Calculated properties

| Formula | Symmetry | Case | Method | Remark | Result |
|---|---|---|---|---|---|
| GaAl4P2As3 | I-4m2, no. 119 | uniaxially strained by -1.5% along [110] | HSE06 | - | theoretical smallest direct gap 2.241 eV |
| CuPt-ordered GaAlAs2 | - | - | HSE06 | doubtful: it includes the strain energy of another functional's geometry | formation energy -0.6 eV/atom |